a-Sc2O3, reaction Sc-O + H2O → Sc-OH + H-O of one molecule with one Sc-O bond, bond with min. ETS among those tested / r2SCAN on r2SCAN+rVV10 geometries (remark: barely checked against measurements; a learned potential made the glass; probably about 0.2 eV too low, to judge by coupled cluster on molecules; the search is unsure in glasses with a metal; the molecule may have easier ways to react; the attacked bond doesn't fully break) / activation barrier (from the molecule's lowest state beside the bond) 0.59 eV